According to transition-state theory on optB88-vdW//r2SCAN+rVV10, WOCl4 adsorbed on a full inhibitor layer of butanethiol (bound by BuSH → C4H9* + S* + ½ H2; 2.7 per nm²) on pristine W(110) (A = 1.48 nm², P = 10 Pa) (remark: not checked against measurements; each molecule is taken to wait as the bound ion; the adsorbed precursor is ionized, so this holds only at about one per cell; with estimated vibrations) has a log10 of the equilibrium fractional coverage of the molecular (non-dissociated) precursor state at 400 °C, ignoring its reactions of -1.8.
According to r²SCAN, scandium-doped tetragonal Hf₀.₅Zr₀.₅O₂ (P42/nmc), 6.25% of cation sites, with O vacancies on 1.56% (compensating) plus 3.12% (uncompensated) of O sites (no applied stress, one SQS realization with cell contents Hf₁₅Zr₁₅Sc₂O₆₁) (remark: not checked against measurements) has a pseudocubic lattice parameter, shortest axis of 5.077 Å, a second-longest pseudocubic lattice parameter of 5.081 Å and a pseudocubic long-axis length of 5.186 Å.
At the r2SCAN-D4/SMD//B3LYP-D4 with no outer waters level, the aqueous conversion of [Ru(HPO4)(H2O)5]⁺ (octahedral, doublet, ligand bound by 1 phosphoryl O, protonated at phosphoryl O) to [Ru(H2PO4)(OH)(H2O)4]⁺ (octahedral, doublet, ligand bound by 1 phosphoryl O, protonated at phosphoryl O ×2) (balanced by liquid water; ligand, in any protonation state: phosphate) (remark: not checked against measurements) shows a standard Gibbs energy change (ΔG°, 25 °C) of -7.8 kJ/mol.
According to rev-vdW-DF2, the reaction BH2N(C(CH3)(NCH3))(CH3)* → BHN(C(CH3)(NCH3))(CH3)* + H* on Ru(0001) (remark: this method missed its lab check) has a transition-state energy relative to the adsorbed reactant of 0.16 eV and an E_a,app (from the gas-phase reactant) of -3.31 eV.
At the rev-vdW-DF2 level, H₂O* dissociation to OH* and H* on C54-phase TiSi₂(131) with mixed Si/Ti termination (indexed with a < b < c) (remark: this method missed its lab check) shows a transition-state energy relative to the adsorbed reactant of 0.48 eV and an E_a,app (from the gas-phase reactant) of -0.64 eV.
According to LAK on r2SCAN geometries, an O atom (bonded to 1 In and 2 Zn; 3.48 Å from the defect) at an O vacancy (charge 0; the missing O was bonded to 1 In and 3 Zn; nearest metals In at 1.6 Å, Zn at 1.8 Å, Zn at 2.2 Å, Zn at 2.6 Å and In at 3.2 Å) in InGaZnO₄ with an amorphous structure (remark: such values missed their lab check; a learned potential made the glass) has a nuclear quadrupole coupling constant C_Q of ¹⁷O of 2.28 MHz.
According to ωB97X-D3(BJ), gaseous GaHCl⁻ (singlet, anion of: chlorohydridogallium) has a net atomic charge of gallium in the Hirshfeld scheme of -0.23 e, a net atomic charge of hydrogen in the Hirshfeld scheme of -0.27 e and a net atomic charge of chlorine in the Hirshfeld scheme of -0.50 e.
According to CCSD(T)//ωB97X-D3(BJ), the gas-phase dissociation CoCl2(OH2) → CoCl2 + H2O (remark: not checked against measurements) has a bond dissociation energy at 0 K of 0.72 eV.
At the r²SCAN level, MgO (Fm-3m) (in tension along [110], other stresses relaxed) (remark: past the first instability in r2SCAN) shows a true tensile stress σ at ε = 17.5% of 32.3 GPa, a true tensile stress σ at ε = 20% of 33.6 GPa, a true tensile stress σ at ε = 22.5% of 34.6 GPa, a true tensile stress σ at ε = 25% of 35.0 GPa, a true tensile stress σ at ε = 27.5% of 35.1 GPa and a true tensile stress σ at ε = 30% of 34.9 GPa.
At the r2SCAN ΔSCF on r2SCAN+rVV10 geometries level, a C atom (bonded to H, 2 C and Mg; one of 4 alike) of intact adsorbed MgCp2 on bare Ir(111) (coverage 0.98 per nm²) (remark: not checked against measurements; partly dissociated, with a bond stretched by over 18%; a charge-transfer final state, so the main line may lie higher) shows a core-level C 1s binding-energy shift (relative to C bonded to H, 2 C and Mg in gaseous MgCp2, after adding the adsorbate-free surface's work function) of -0.16 eV and a final-state (screening) part of the C 1s shift (relative to C bonded to H, 2 C and Mg in gaseous MgCp2, after adding the adsorbate-free surface's work function) of -2.18 eV.
At the harmonic transition-state theory on optB88-vdW//rev-vdW-DF2 level, the reaction CHC(O)CF(O)O* → CHC(O)CFO* + O* on Cu(111) (remark: the same calculation in rev-vdW-DF2 missed its lab check on barriers) shows a log10 k_f(200 °C) in s⁻¹ of 10.1, a log10 k_f(300 °C) in s⁻¹ of 10.6, a log10 k_f(400 °C) in s⁻¹ of 11.0 and a 300 °C reverse rate constant per site at unit coverages, log10(k/s⁻¹) of 5.1.
According to ωB97M-V//ωB97X-D3(BJ), the gas-phase dissociative electron attachment e⁻ + CF3OCHF2 → CHF2OCF2⁻ + F (parent molecule: difluoromethyl trifluoromethyl ether) (remark: not checked against measurements) has a minimum energy thermochemically required for the reaction at 0 K of 3.31 eV.
According to r2SCAN+rVV10//rev-vdW-DF2, CH₃N(CH₃)CH₂CH(O)N(CH₃)CH₃/Co(0001) (remark: the same calculation in rev-vdW-DF2 missed its lab check) has a formation energy with CH₄(g), NH₃(g), H₂O(g) and H₂(g) as reference species of 4.92 eV.
At the optB86b-vdW level, a 4-layer stack of BN in Ab Bc Cb Bc stacking (stacking written from the bottom layer up, anion sites capitalized) (remark: not checked against measurements) shows an absolute VBM position (referenced to the vacuum above) of -5.864 eV and a CBM energy referenced to the top-surface vacuum level of -1.740 eV.
According to transition-state theory on PBEsol with r2SCAN+rVV10's prefactor, a single cobalt adatom on Mo(110) whose surface layer is a quarter Ni (remark: not checked against measurements; the added element's arrangement is assumed) has a hop frequency per pathway in the easiest direction at 25 °C of 28 s⁻¹, a hop frequency per pathway in the easiest direction at 100 °C of 5100 s⁻¹, a hop frequency per pathway in the easiest direction at 250 °C of 1.9e+06 s⁻¹ and a hop frequency per pathway in the easiest direction at 400 °C of 5.2e+07 s⁻¹.
At the HSE06 + one-dimensional multiphonon theory level, a Cu(In) center in bixbyite indium sesquioxide (Ia3̄, no. 206) (at the In site with 6 O neighbors (average distance 2.18 Å), spin moment 3 μB in the +1 charge state and 2 μB in the 0 charge state) (remark: the spin is unsure; other routes probably dominate; such values missed their lab check badly, and real capture can be far faster) shows an electron capture cross section by direct multiphonon emission at 300 K for the defect in charge state +1 of 5.5e-20 cm², an electron capture cross section by direct multiphonon emission at 150 K for the defect in charge state +1 of 4.1e-21 cm², an electron capture cross section by direct multiphonon emission at 450 K for the defect in charge state +1 of 3.8e-19 cm², an electron capture coefficient C_n at 300 K by direct multiphonon capture, initial charge state +1 of 1.4e-12 cm³/s and a thermal activation energy of σ_n near 300 K, electron capture at q = +1 of 0.12 eV.